| formula | case | method | remark | result |
|---|---|---|---|---|
| aqueous cleavage of the In-O bond of [In(OH)3-OSi(OH)3]⁻ (a cluster model of a silicate of In) by HF with H3O⁺ | with 3 extra waters treated explicitly, 1 mol L⁻¹ preassembled etchant, metal first coordinates the incoming group | r2SCAN-D4/SMD//B3LYP-D4 | this method missed its lab check; the metal has fewer neighbors than in many solids, so may react far more easily than its film; the metal may hold too few waters; ωB97M-V's barriers on metals are below measured ones; forms with a further bridge, which can be much lower, were left out | Gibbs energy of activation at 25 °C taken as the largest increase from the reactants or any preceding minimum 34.0 kJ mol⁻¹; log10 of the per-bond transition state theory rate in s⁻¹ at 25 °C with 1 M preformed etchant complex 6.8 |
| gas-phase reaction BH2(OEt) → BH3 + MeCHO | - | transition-state theory on CCSD(T)//PBE0-D3(BJ) | not checked against measurements; the saddle lies below the separated products | log10 of the high-pressure-limit unimolecular rate constant k∞ in s⁻¹ at 200 °C -10.0; log10 of the high-pressure-limit unimolecular rate constant k∞ in s⁻¹ at 300 °C -5.9; log10 of the high-pressure-limit unimolecular rate constant k∞ in s⁻¹ at 400 °C -3.0 |
| gaseous AlI2 | name: aluminium diiodide | ωB97X-D3(BJ) | - | harmonic vibrational wavenumber (mode 1 of 3, in increasing order) 71 cm-1; harmonic vibrational wavenumber (mode 2 of 3, in increasing order) 305 cm-1; harmonic vibrational wavenumber (mode 3 of 3, in increasing order) 424 cm-1 |
| a-SiO2 with an OH site density of 4.1 sites/nm² | reaction CH3O3S* + H* → MeSO3H at a full inhibitor layer of methanesulfonic acid (bound by MeSO3H + OH* → CH3SO3* + H2O; 3.4 per nm²), A = 1.45 nm² per cell | transition-state theory on ωB97M-V//r2SCAN+rVV10 | r2SCAN+rVV10 missed its lab check on layers' densities and losses; one patch of a glass that a learned potential made; the products lie above the transition state; the slab has a lower form | Arrhenius Ea of the forward reaction at 250 °C 1.07 eV; log10(kf/s⁻¹) at 250 °C 1.9 |
| gas-phase oxidative addition Ru(Me-amd)2(CO) + HCl → RuH(Me-amd)2Cl(CO) | Me-amd: N,N'-dimethylacetamidinate | r2SCAN-D4//ωB97X-D3(BJ) | the same calculation in ωB97M-V missed its lab check on activation energies; part of the path wasn't followed, so the barrier may be higher; one step's saddle wasn't found in DFT | relative enthalpy ΔH of the singlet TS in step 1 of 2 at 298 K (separated reactants as zero) -21.9 kJ mol⁻¹ |
| AlF3/α-AlF3(01-12) with one AlF3 unit added | ligand transfer F* + SiCl4 → Cl* + SiFCl3, which hands Cl to the added Al atom (originally bonded to 5 F), surface area of 1.92 nm² per cell | rev-vdW-DF2//r2SCAN+rVV10 | r2SCAN+rVV10 missed its lab check on barriers; a higher saddle may lie on the way; the barrier may be largely the molecule's release from another site; the product has a lower form | overall energy barrier, desorption included (largest energy rise from any state to any later state) 1.20 eV |
| amorphous InGaZnO4 with a low mass density of 5.53 g cm⁻³ | O atom (bonded to 1 In and 2 Ga; 2.83 Å from the defect) at an O vacancy (charge +2; the missing O was bonded to 2 In and 1 Ga; nearest metals In at 2.1 Å, In at 2.5 Å, Ga at 2.6 Å, Ga at 3.2 Å and Zn at 3.6 Å) | HSE06 on r2SCAN geometries | such values missed their lab check; a learned potential made the glass; includes a lasting rearrangement of the glass | ¹⁷O QCC (C_Q) 5.67 MHz |
| hydrolytic cleavage of the germanium–oxygen bond of the GeO2 model compound Ge(OH)F2-OGe(OH)3 by H3O⁺ in aqueous acid | 3 extra explicit H2O, [etchant] = 1 M, associative pathway | LC-ωPBE-D3(BJ)/SMD//B3LYP-D4 | this method missed its lab check; in ωB97M-V/SMD it lies below a neighboring minimum, so is no barrier from that side; probably too high, as the hydronium must stay beside the bond | Gibbs free energy change at 25 °C from the isolated reactants to the third transition state (transfer of hydrogen) 21.0 kJ mol⁻¹ |
| wurtzite CoO(0001) with 5.7 bridging OH per nm² (a model of cobalt's native oxide) versus amorphous SiO2 with 4.1 OH per nm² | initial uptake of HfCl4 after the inhibitor aniline (100 Pa; a layer with a one-molecule gap in each cell wherever it stays), 10 Pa precursor partial pressure | transition-state theory on HSE06-D3(BJ)//r2SCAN+rVV10 (no better than guessing on published processes) | r2SCAN+rVV10 missed its lab check on sticking probabilities; first steps on ideal surfaces, not a film's selectivity; one patch of a glass that a learned potential made; the slab has a lower form; this approach missed its lab check on selectivity; uptake on oxidised Co may be too high | lg of the uptake rate on surface-oxidised Co relative to that on SiO2, at 150 °C 0.0; lg of the uptake rate on surface-oxidised Co relative to that on SiO2, at 250 °C 0.0; lg of the uptake rate on surface-oxidised Co relative to that on SiO2, at 350 °C 0.0 |
| ligand-exchange pathway from NbBr5 + Si2H6 to NbHBr4 + SiH3SiH2Br in the gas phase | - | ωB97X-D3(BJ) | - | r(Nb–H) for the bond formed in the first product 1.69 Å; Mayer bond order of the new Nb-H bond in the first product 0.94; Hirshfeld charge q(Nb) in the first product 0.59 e; length of the newly formed Si–Br bond in the second product 2.23 Å; Si-Br Mayer BO (bond formed, product 2) 1.11; Hirshfeld charge of the reaction-site Si atom in the second product 0.22 e |
| an isolated pair of neutral S and Cu atoms | lowest electronic state found, relative to the separate atoms | scalar-relativistic CCSD(T) | not checked against measurements | interatomic potential at 0.2 Å 8811.8 eV; interatomic potential at 0.25 Å 5505.9 eV; interatomic potential at 0.35 Å 2404.7 eV; interatomic potential at 0.4 Å 1668.9 eV; interatomic potential at 0.45 Å 1201.2 eV; interatomic potential at 0.5 Å 892.2 eV |
| bulk antipolar orthorhombic (Pbca) ZrO2 | - | r2SCAN+rVV10 | not checked against measurements | volume per cation 33.68 Å³; excess energy over the monoclinic bulk crystal (space group P21/c) 21.0 meV per cation |